Calculated properties

formula & symmetry & system & method & remark & binding energy to the dislocation (positive = attractive) at a Fermi level 0.23 eV above the VBM [eV] & binding energy to the dislocation (positive = attractive) at a Fermi level 0.93 eV above the VBM [eV] \\
\hline
Si & Fd$\bar{3}$m & He on an interstitial site at the 90° Lomer dislocation, Burgers vector 1/2⟨110⟩, line along ⟨110⟩, glide plane (001), core structure: 5/7 ring, one defect per 15.4 Å of line & HSE06 on r²SCAN geometries & the same calculation in r2SCAN missed its lab check; the crystal between the cell's cores is strongly sheared & 0.66 & 0.66 \\